Simulation summary

Task: estimate the LDA+U result for a nanosheet of MnAs2F12 in #2 (layer number N = 1).
Answer: total magnetic moment per atom 0.33 Bohr magnetons per atom

Q: What does MACE-MPA-0+D3(BJ) (machine-learned potential) give for the (100) surface plane of Al2S3 in #12 (22.3 Å thick film)?
A: The E_surf is 0.41 J m-2.

Q: What does r2SCAN+SOC give for CuAgBaS2 in #67?
A: The mean atomic volume is 22.0 Å³/atom.

Q: What does mTASK give for a (100) film of RbIn4I5 (about 11 Å thick ({310} on the underlying cubic axes), with Tl for the outermost In)?
A: The computed minimum direct band gap is 3.481 eV.

Q: What does r2SCAN+SOC give for the (110) surface of AgInSn2 in P4/mmm (9.3 Å film)?
A: The density of states N(E) averaged over approximately EF ± 0.2 eV is 0.424 states/eV per atom.

Q: What does TASK give for the (0001) surface plane of Sr3As2 in #164 (6.7 Å thick film)?
A: The ionisation energy is 2.70 eV.

Q: What does v2-sregTM give for the (100) surface plane of Al2AgCo in #119 (11.0 Å thick film)?
A: The E_vac − EF is 4.09 eV.

Q: What does MACE-MPA-0 (machine-learned potential) give for ordered Ag6Si0.5Ge0.5SO8 in #119?
A: The mean atomic volume is 14.5 Å³/atom.

Q: What does HSE06 give for the (101) surface plane of Ga4V2Zr in #139 (4.0 Å thick film)?
A: The computed energy gap is 0.00 eV.

Q: What does r²SCAN give for neutral Ru on the Pt site in AlAgPtRu in #216 (32 atoms/cell)?
A: The density of states N(E) averaged over approximately EF ± 0.4 eV is 0.881 states/eV per atom.

Task: estimate the PBEsol result for Zn substituting for Pt (next to 2 In and 10 Pt) in Pt5In in P-62m (1 in 30).
Answer: energy of substitution -0.86 eV

Task: estimate the HSE06 result for AgPdPt2Mg4 in #166.
Answer: density of states N(E) averaged over approximately EF ± 0.2 eV 0.282 states/eV per atom

Q: What does HSE06 give for ordered Ga0.5Al1.5NAs in #35?
A: The density of states N(E) averaged over approximately EF ± 0.4 eV is 0.096 states/eV per atom.

Q: What does BEEF-vdW give for a Pb substitutional on Bi in Bi6In8Mg in #148 (1-in-12 replacement)?
A: The energy of substitution is 0.18 eV.

Q: What does OFR2 give for a Ge substitutional on Sn in SnMg2SrSi in #107 (1-in-5 replacement)?
A: The density of states N(E) averaged over approximately EF ± 0.4 eV is 0.322 states/eV per atom.

Q: What does PBEsol give for the (11-20) surface plane of HoKS2 in #166 (4.0 Å thick film) (remark: not the ground state)?
A: The E_surf is 0.57 J m-2.

Q: What does HSE06 give for the (010) surface plane of ZnTa2Ti2 in #69 (8.7 Å thick film) (remark: doubtful: it includes the strain energy of another functional's geometry)?
A: The E_surf is 2.07 J m-2.

Task: estimate the SevenNet-l3i5 (machine-learned potential) result for neutral Ir on the Ta site (site 2 of 4) in Ir2VTaGe2 in #6 (48-atom supercell, referenced to the pure elements).
Answer: formation energy 2.13 eV

Task: estimate the rev-vdW-DF2 result for Sn2S3Te in C2/m (remark: doubtful: it includes the strain energy of another functional's geometry).
Answer: E_form -0.31 eV per atom

Task: estimate the vdW-DF result for a nanosheet of CrSnInF6 in #143 (layer number N = 1).
Answer: energy of cleavage 0.57 J m-2

Q: What does r2SCAN+SOC give for the (001) surface plane of In2Nb5 in #12 (14.7 Å thick film)?
A: The density of states N(E) averaged over approximately EF ± 0.2 eV is 0.893 states/eV per atom.

Task: estimate the HSE06 result for KNa2YCl6 in R-3.
Answer: mean atomic volume 29.9 Å³/atom

Task: estimate the PBEsol result for a H substitutional on O (site 1 of 4) in β-TiBa2O4 (1-in-16 replacement).
Answer: total magnetization of the cell 1 μ_B and maximum spin magnetic moment on a single atom 0.310 μ_B

Q: What does PET-OMat-S (machine-learned potential) give for the (110) surface of HfTi4MoN6 in C2/m (8.6 Å film)?
A: The E_surf is 1.83 J m-2.